{"formula": "single titanium atom on the (211) face of molybdenum", "xc": "r2SCAN+rVV10", "remark": "the slab's magnetism may be an artefact", "nearest-neighbour distance to Mo at the preferred adsorption site [Å]": 2.52, "height above the topmost atom of the clean surface at the most stable adsorption site [Å]": 1.21, "q_Bader at the most stable adsorption site [e]": 0.81, "absolute value of the Hirshfeld-projected spin moment on the adatom, most stable site [μ_B]": 0.72}